Computed values

Substitutional Ni on the Ta site (Ni(Ta)) in beta-tantalum oxynitride was studied in r2SCAN with HSE06 band edges (remark: further charges may be stable), where its (3-/2-) thermodynamic transition level above the valence band edge equals 2.00 eV and its (3-/2-) thermodynamic transition level below the conduction band edge equals 1.13 eV.

Within HSE06, a (10-12)-oriented surface of BiScMoO₆ in P-31c (outermost layer 2 O, subsurface O, from the bulk band edges) is found to have an ionization potential of 6.75 eV.

Substitutional Sn on the Bi site (Sn(Bi)) in Bi₂(SeO₃)₃ (bismuth selenite) in P2₁/c (site 4e at 0.33 0.13 0.69) was studied in r2SCAN with HSE06 band edges, where its 300 K emission peak width (FWHM) for capture of a CBM electron by the 0 charge state equals 0.72 eV.

Within r2SCAN, a (001)-oriented surface of TaIrSi in Pnma (outermost layer Ir, subsurface Si) is found to have a surface formation energy of 2.95 J/m².